Simulation summary

- CsCl-type ScAs: DFT-PBEsol DOS near EF (about ±0.2 eV) 0.903 states/eV per atom
- monoclinic Sr₂SnTe₅ (Cm): DFT-HSE06 DOS near EF (about ±0.2 eV) 0.076 states/eV per atom
- rhombohedral MnCuS₂ (R-3m): MVS DOS near EF (about ±0.2 eV) 0.517 states/eV per atom, mean carrier speed at the Fermi energy 3.390 10⁵ m/s, spin polarization near EF 26.15 %, highest spin magnetic moment among all atomic sites 3.469 μ_B
- RuNiPtAl (F-43m): r²SCAN+SOC DOS near EF (about ±0.2 eV) 1.389 states/eV per atom